crystal, symmetry, theory, mass density [g/cm3], energy above the lowest-energy combination of other phases [meV per atom], cohesive energy E_c [eV per atom], lab value
tetradymite (Bi2Te2S), R-3m, r²SCAN+rVV10, 7.34, -11, 2.98, density = 7.3 g/cm³ (tetradymite)